First-principles data

| compound | symmetry | case | functional | energy of substitution [eV] |
|---|---|---|---|---|
| rhombohedral Al1 Ca4 Zn2 | #166 | silicon replacing aluminum, 1 in every 4 substituted | DFT (PBEsol) | -0.38 |